Calculations on MgCrO<sub>2</sub> (magnesium chromium oxide) (P2/c, #13) with r2SCAN+U yield a theoretical density of 4.40 g/cc and an energy relative to competing phases of 141 meV atom⁻¹.
Calculations on La<sub>2</sub>Ir<sub>9</sub>Pb<sub>3</sub>B<sub>4</sub> (lanthanum iridium lead boride) (P6/mmm, #191) with DFT-r2SCAN yield a ΔE<sub>f</sub> of -0.45 eV/atom.